DFT results

formula  space group  method  mean electron mass [m_e]
SrCO₃  Pnma  PBE  0.62
Li3InF6  Fm-3m  PBEsol  0.67